gaseous Ni(CH3N(CH3)NH)Cp | ωB97M-V//ωB97X-D3(BJ) | ΔE(singlet → triplet): 19.5 kJ/mol
gaseous IrH(CH3)Cl3 | PW6B95-D3(BJ)//ωB97X-D3(BJ) (remark: a species has a lower, rearranged form; strong spin-orbit coupling is left out) | ΔE(singlet → triplet): 14.2 kJ/mol
gaseous Mo(OSiH2OSiH2N(CH3)2)(N(CH3)2)3 | PW6B95-D3(BJ)//ωB97X-D3(BJ) | ΔE(singlet → triplet): 30.7 kJ/mol
gaseous Pt(NH2)3Cp | ωB97M-V//ωB97X-D3(BJ) (remark: a ground state's spin is unsure) | ΔE(singlet → triplet): 34.6 kJ/mol